Within rVV10, ordered Cd<sub>0.5</sub>Hg<sub>0.5</sub>S (C2, No. 5) is found to have a Hg–neighbour distance averaged over the 2 closest atoms of 2.469 Å and a Cd–neighbour distance averaged over the 2 closest atoms of 2.544 Å.